r2SCAN+rVV10 gives a CsSmW2O8(11-2) slab [#15] a surface energy of 0.86 J/m2.